First-principles data

We ran r²SCAN+U+rVV10 on a (011̄) slab of TlFe(CO₃)(SeO₃) (P1) (remark: may be polar) and found that its E_surf is 0.29 J/m^2. We ran r²SCAN on BaZnOS (130) (Cmcm) and found that its E_surf is 0.58 J/m^2. When BaZn₃S₄ (112̄2) (P3₁21) is calculated with r²SCAN+rVV10, the E_surf is 0.67 J/m^2. When the (10-10) surface of PdCuSb2 (P-3m1) is calculated with r²SCAN, the E_surf is 0.64 J/m^2. We ran r²SCAN on Ta₃BeB₅ (202̄5) (R32) and found that its E_surf is 2.71 J/m^2. We ran r²SCAN on Ag₂₃S₈Br₈Cl (210) (Pm) (remark: perhaps lowered by a distortion) and found that its E_surf is 0.22 J/m^2. When ZnTiN₂ (101) (P2₁) is calculated with r²SCAN+rVV10, the E_surf is 1.71 J/m^2. We ran r²SCAN on the (20-21) surface of Ni3Ga2Al (P6/mmm) (no spin) and found that its E_surf is 1.80 J/m^2. We ran r²SCAN on SnIrBr₅ (021) (C2/m) and found that its E_surf is 0.01 J/m^2. When the (11-20) surface of Ba3SrRu2O9 (P63/mmc) is calculated with r²SCAN, the E_surf is 0.94 J/m^2. When TaOI₃ (401̄) (P2₁/m) is calculated with r²SCAN+rVV10, the E_surf is 0.12 J/m^2. We ran r²SCAN+rVV10 on MoTeSe (0001) (P6̄m2) and found that its E_surf is 0.20 J/m^2. We ran r²SCAN+U on TlFeO₃ (140) (Pnma) and found that its E_surf is 1.10 J/m^2. When the (110) surface of Hf2TiO6 (P212121) is calculated with r²SCAN (remark: perhaps lowered by a distortion), the E_surf is 1.06 J/m^2. We ran r²SCAN+rVV10 on AcBiO₂Te (105) (I4mm) and found that its E_surf is 0.80 J/m^2. When Pd₂CuAg (102) (P4/mmm) is calculated with r²SCAN+rVV10, the E_surf is 1.84 J/m^2. We ran r²SCAN+rVV10 on CaAg₂SnO₄ (001) (C2/c) and found that its E_surf is 0.89 J/m^2. When GaAlO₃ (110) (Pna2₁) is calculated with r²SCAN, the E_surf is 1.84 J/m^2. When Ba₄Sr₂C₉ (131̄) (C2/m) is calculated with r²SCAN+rVV10, the E_surf is 0.70 J/m^2. When Ni₂AlSi₃ (011̄6) (P3̄m1) (spin-restricted) is calculated with r²SCAN, the E_surf is 1.43 J/m^2. We ran r²SCAN on Ca₂PbZrO₆ (001) (P2₁/c) and found that its E_surf is 1.18 J/m^2. We ran r²SCAN on CdBe₂Se₃ (132) (Fdd2) and found that its E_surf is 0.42 J/m^2. When TiGeSi (111) (Cmcm) is calculated with r²SCAN, the E_surf is 1.31 J/m^2. When Li₃LaN₂ (011) (Pmc2₁) is calculated with r²SCAN, the E_surf is 0.86 J/m^2. We ran r²SCAN+rVV10 on Pb₈Bi₉Te₉ (141) (Imm2) (remark: perhaps lowered by a distortion) and found that its E_surf is 0.39 J/m^2. We ran r²SCAN on hcp Zn (0001) and found that its E_surf is 0.39 J/m^2. As measured, it has a surface energy of 0.575 J/m² (hcp, single crystal, (0001) face, cleavage). We ran r²SCAN+D4 on Bi₃O₂S₂I (100) (I4mm) and found that its E_surf is 0.58 J/m^2. We ran r²SCAN+D4 on the (0001) surface of Ra2P (P-3m1) and found that its E_surf is 0.23 J/m^2. We ran r²SCAN on RbAlGeO₄ (101̄0) (P31c) (remark: may be polar) and found that its E_surf is 1.49 J/m^2. When Hf₁₅WO₃₂ (101̄) (P1) is calculated with r²SCAN, the E_surf is 1.60 J/m^2. We ran r²SCAN on B₄C (021) (Cm) (remark: may be polar) and found that its E_surf is 3.40 J/m^2. When the (310) surface of RbWO3 (Pm-3m) is calculated with GGA-PBEsol, the E_surf is 0.97 J/m^2.